Calculated properties

orthorhombic Ca<sub>2</sub>PdO<sub>3</sub> (space group Immm)
functional: HSE06
theoretical E<sub>g</sub>^dir: 2.35 eV
theoretical band gap with SOC: 2.00 eV